First-principles data

Task: estimate the transition-state theory on rev-vdW-DF2//r2SCAN+rVV10 (no better than guessing on published processes) result for the initial uptake of MoF6 with no inhibitor on TiN(111), with a full layer of NH in the places of the next N versus amorphous Si3N4 with 4.3 NH2 and 4.3 NH per nm² (precursor at 10 Pa) (remark: this method missed its lab check on sticking probabilities; first steps on ideal surfaces, not a film's selectivity; one patch of a glass that a learned potential made; the limits are for a further step that takes 1 s or no time; the slab has a lower form; this approach missed its lab check on selectivity; uptake on NH-covered TiN may be too high).
Answer: lower limit of log10 of the uptake rate on NH-covered TiN over that on Si3N4 (250 °C) -3.3, lower limit of log10 of the uptake rate on NH-covered TiN over that on Si3N4 (400 °C) -2.3, upper limit of log10 of the uptake rate on NH-covered TiN over that on Si3N4 (250 °C) 2.2 and upper limit of log10 of the uptake rate on NH-covered TiN over that on Si3N4 (400 °C) 2.9